formula  symmetry  system  theory  remark  result
B1 zirconium mononitride  -  (001) slab, 9.1 Å film  LDA  -  N(E) within ~0.2 eV of EF 0.447 states/eV per atom
CN₂NbTa₂  Amm2  -  GGA-PBE  -  N(E) within ~0.2 eV of EF 0.235 states/eV per atom; G_Hill 167.4 GPa; VRH-averaged elastic modulus E 421.7 GPa
ordered CuIn₀.₅Al₁.₅  Fmm2  -  PW91  -  N(E) within ~0.2 eV of EF 0.358 states/eV per atom
AlCu₃  Pmmn  (001) slab, 9.1 Å film  r²SCAN  -  N(E) within ~0.2 eV of EF 0.318 states/eV per atom
Ge₂IrRu  Pmn2₁  (010) slab, 17.6 Å film  GGA-PBE  -  N(E) within ~0.2 eV of EF 0.477 states/eV per atom
Au₅Pt  C2/m  (100) slab, 21.2 Å film  WC  -  N(E) within ~0.2 eV of EF 0.377 states/eV per atom
Al₄W  I4/m  (110) slab, 13.9 Å film  GGA-PBE  -  N(E) within ~0.2 eV of EF 0.586 states/eV per atom
CoPtNi  -  (001) film, about 13 Å thick ({0001} on the underlying hexagonal axes), with Pd for the outermost Pt  GGA-PBE  -  N(E) within ~0.2 eV of EF 1.284 states/eV per atom; spin polarization near the Fermi level -72.89 %; maximum atom-resolved spin moment 1.899 Bohr magnetons
Mg2Zn  C2/m  (001) surface, 21.3 Å film  LDA  doubtful: the k-mesh, or the interpolation on it, may be too coarse  N(E) within ~0.2 eV of EF 0.365 states/eV per atom
CInNbTi  P-6m2  (11-20) slab, 4.7 Å film  GGA-PBEsol  doubtful  N(E) within ~0.2 eV of EF 0.557 states/eV per atom
rock-salt HfN  Fm-3m  (110) surface, 12.8 Å film  GGA-PBE  -  N(E) within ~0.2 eV of EF 0.491 states/eV per atom
AlMg  P2/m  -  GGA-PBEsol  -  N(E) within ~0.2 eV of EF 0.452 states/eV per atom
tetragonal BaFe2As2  I4/mmm  (101) surface, 11.4 Å film  LDA  doubtful  N(E) within ~0.2 eV of EF 1.211 states/eV per atom
cobalt  Fm-3m  (111) slab, 6.0 Å film  WC  -  N(E) within ~0.2 eV of EF 1.329 states/eV per atom; spin polarization near the Fermi level -78.02 %; maximum atom-resolved spin moment 1.713 Bohr magnetons
ordered W₀.₅Mo₀.₅  Cmme  -  GGA-PBEsol  -  N(E) within ~0.2 eV of EF 0.549 states/eV per atom; mean Fermi speed 7.380 10⁵ m/s
GeIrPtSi  Pmc2₁  -  r2SCAN+SOC  -  N(E) within ~0.2 eV of EF 0.138 states/eV per atom
Li3As  Pm-3m  (111) surface, 9.1 Å film  r²SCAN  -  N(E) within ~0.2 eV of EF 0.349 states/eV per atom
B2 CuPd  -  -  WC  doubtful  N(E) within ~0.2 eV of EF 0.713 states/eV per atom
C₂SiTa  P6₃mc  -  GGA-PBEsol  -  N(E) within ~0.2 eV of EF 0.357 states/eV per atom
AlHf  P-6m2  (11-20) slab, 6.1 Å film  GGA-PBE  -  N(E) within ~0.2 eV of EF 0.559 states/eV per atom
AgAu  P-6m2  (11-20) slab, 5.8 Å film  GGA-PBE  -  N(E) within ~0.2 eV of EF 0.368 states/eV per atom
L12 TiZn₃  -  (111) slab, 8.9 Å film  LDA (VWN)  -  N(E) within ~0.2 eV of EF 0.821 states/eV per atom
L10 NiZn  -  (110) slab, 7.5 Å film  GGA-PBEsol  -  N(E) within ~0.2 eV of EF 0.497 states/eV per atom
AgIn₂Sn  P4/mmm  (110) slab, 9.4 Å film  GGA-PBEsol  -  N(E) within ~0.2 eV of EF 0.569 states/eV per atom